Formula & Method & Al-H bond length in the transition state (breaking bond) [Å] & Magnitude of the TS imaginary frequency with the slab atoms held fixed [cm^-1] & net Bader charge on the adsorbate in the activated complex [e] & Zero-point energy correction to the forward activation energy [eV] \\
\hline
dissociation of adsorbed AlH2(N(CH3)2) into adsorbed AlH(N(CH3)2) and an adsorbed H atom on the Al-terminated (110) surface of Al3Ti & rev-vdW-DF2 & 3.12 & 442 & -1.20 & -0.07 \\
dissociation of adsorbed AlHI into adsorbed AlI and H on the Al/Ir-terminated IrAl(110) surface & rev-vdW-DF2 & 2.92 & 379 & 1.00 & -0.05 \\
dissociation of adsorbed AlH(CH3)2Cl into adsorbed Al(CH3)2Cl and H on the Al/Sc-terminated Al3Sc(111) surface & rev-vdW-DF2 & 2.20 & 38 & -1.10 & -0.02 \\
dissociation of adsorbed AlH2F into adsorbed AlHF and H on the Al/Co-terminated CoAl(110) surface & rev-vdW-DF2 & 2.20 & 303 & 0.37 & -0.03 \\